Simulation summary

cubic P2Si, point defect B_P, 1/16 substitution; LDA; density of states N(E) averaged over approximately EF ± 0.4 eV 0.214 states/eV per atom